DFT results

A1 (fcc) Cu as an ideal crystal ((-1-15) planes pulled apart along their normal at 0 K, in-plane lattice constrained, no shear, smallest repeat cell with slip ruled out, positive for tension) was studied in r2SCAN, where its axial stress at an applied strain of 18% equals 21.7 GPa, its axial stress at an applied strain of 21% equals 23.0 GPa, its axial stress at an applied strain of 24% equals 23.8 GPa, its axial stress at an applied strain of 27% equals 24.3 GPa, its axial stress at an applied strain of 30% equals 24.5 GPa and its axial stress at an applied strain of 33% equals 24.6 GPa.